Computed values

## TaVWSi6 (Fmm2)
GGA-PBEsol results
remark: without LO-TO splitting
top zone-centre optical mode: 417 cm^-1